First-principles data

r2SCAN+rVV10 gives the reaction O-SiH2(NHtBu)* + H2O2 → O-SiH(NHtBu)(OH)* + H2O (oxidant's insertion; following O-H* + SiH2(NHtBu)2 → O-SiH2(NHtBu)* + tBuNH2; the grafted Si is bonded to one O of the surface) on hydroxylated α-cristobalite SiO2(101) (single silanols, 4.9 OH/nm²) (1.63 nm² cell) (remark: charges from the smooth valence density) a Bader charge of the reacting Si atom at the transition state of 2.94 e. DD-PBE0 on HSE06 geometries predicts that Mn incorporated on the Hf sublattice in hafnon (hafnium orthosilicate) (charge +1, spin 2, about Cs symmetry, nucleus: Hf with 8 O at 2.06 to 2.38 Å, 3.9 Å from the atom with the most spin) (remark: the ground state is unsure) has a net spin on the atom (in its Voronoi cell) of -0.009 electrons. DFT-r2SCAN predicts that the (100) surface of HfO2 [Pca21] (polar orthorhombic structure, axes b < c < a, 15.7 Å slab, cut between atomic planes 0.17 Å apart, with O outermost on both sides, reconstructed in a cell of 7.13 × 7.13 Å, on one of the slab's two faces, for the O atom 0.16 Å below the outermost atom) (remark: may depend on the slab's thickness; not fully relaxed) has a Bader charge of -1.29 e and a shortest O-Hf distance of 1.99 Å. r2SCAN ΔSCF on r2SCAN+rVV10 geometries predicts that a Si atom (in BrSi; bonded to Br, and to 4 Co of the surface) of reacted SiBr4 (split into BrSi (on Co) and 3 × Br (on Co)) on bare Co(0001) (coverage 1.19 per nm²) (remark: not checked against measurements; other products may be lower) has a core-level Si 2p3/2 binding-energy shift (relative to Si bonded to 4 Br in gaseous SiBr4, after adding the adsorbate-free surface's work function) of -5.14 eV, an initial-state part of the Si 2p3/2 shift (relative to Si bonded to 4 Br in gaseous SiBr4, after adding the adsorbate-free surface's work function) of -1.92 eV and a final-state (screening) part of the Si 2p3/2 shift (relative to Si bonded to 4 Br in gaseous SiBr4, after adding the adsorbate-free surface's work function) of -3.22 eV.